Simulation summary

crystal; system; method; remark; result
an extra Pd atom in amorphous W4N; relaxed from the largest voids, mean over sites; RPBE on r²SCAN geometries; "the same calculation in r2SCAN missed its lab check; a learned potential made the glass; some hops end in hardly any well; single hops understate the barrier to diffusion"; lowest single-hop migration barrier 1.83 eV
an extra Be atom in amorphous Ni55W45; relaxed from the largest voids, mean over sites; RPBE on r²SCAN geometries; "the same calculation in r2SCAN missed its lab check; a learned potential made the glass; single hops understate the barrier to diffusion"; lowest single-hop migration barrier 1.12 eV
interstitially incorporated V in amorphous WSi2; initially placed in the largest voids and relaxed, averaged over sites; PBEsol on r²SCAN geometries; "the same calculation in r2SCAN missed its lab check; a learned potential made the glass; single hops understate the barrier to diffusion"; "lowest single-hop migration barrier 1.43 eV; solution energy at the transition state of the lowest-barrier hop (bulk V reference) 0.71 eV"